Simulation summary

compound & system & theory & remark & initial-state Bader charge of O (no core hole) [e] & final-state Bader charge of O, including the core-hole charge [e] & adsorbate Bader electron gain in the core-hole state (overstates charge transfer) \\
\hline
α-cristobalite SiO2(101) with 4.9 single silanols per nm² & O atom (in C6H20HfN3O3Sn; bonded to H and Sn; accepting an H bond from O) of the adsorbed product of the step Sn-O-H* + Hf(NMe2)4 → Sn-O-Hf(NMe2)3* + HNMe2 (earlier: SnCl4 binds at O-H and loses Cl as HCl, then H2O replaces the grafted group's Cl with OH, releasing HCl (three times)), coverage 0.61 per nm² & r2SCAN on r2SCAN+rVV10 geometries & the product may have lower forms & -1.27 & -0.78 & 0.15 \\